Formula, Symmetry, Case, Theory, Result
silver bismuth molybdenum oxide (AgBiMo2O8), "C2/m, no. 12", -, r²SCAN+rVV10, crystal density 6.80 g/cm3; E_hull (compound itself excluded from the hull) 25 meV/atom; cohesive energy (E_coh) 5.15 eV/atom
intermetallic Ho2Ni2Pb, "Cmmm, no. 65", -, DFT-r2SCAN, crystal density 10.70 g/cm3; E_hull (compound itself excluded from the hull) 1 meV/atom; N(EF) 0.59 per eV per atom
intermetallic PdAu4, "R-3m, no. 166", -, DFT-r2SCAN, volume 17 Å3/atom
Mg3Te2Se, "Cc, no. 9", F_i defect, r²SCAN+rVV10, binding energy (BE) of one additional F atom 3.14 eV; volume change on inserting one F atom -0.1 Å^3; difference in total cell magnetic moment (with minus without one interstitial F atom) 1 μB
Ag2In2SeS3, "C2, no. 5", -, r²SCAN+rVV10, crystal density 5.15 g/cm3; E_hull (compound itself excluded from the hull) 5 meV/atom; cohesive energy (E_coh) 3.47 eV/atom
intermetallic La3Zn11 (103) surface, "Immm, no. 71", -, r²SCAN+rVV10, vacuum work function 3.7 eV
Ti2SiC, "P6_3/mmc, no. 194", -, DFT-r2SCAN, volume 13 Å3/atom
Ca2GaSbO6 (10-1) surface, "P2_1/c, no. 14", -, DFT-r2SCAN, surface energy 1.5 J/m²